DFT results

Formula; System; Method; Remark; E_V-referenced ε(+2/+1) of bixbyite In2O3 [eV]; E_V-referenced ε(+1/0) of bixbyite In2O3 [eV]
O vacancy with 2 N in place of 2 O beside it near the interface of amorphous Al2O3 on bixbyite In2O3(001); in bixbyite In2O3, 0.0 Å from interface 1; TASK; "one site in one model; a metastable level in HSE06; the defect moves or rebonds away from this site; includes a wider rearrangement of the stack; the same calculation in HSE06 missed its lab check"; 2.25; 0.96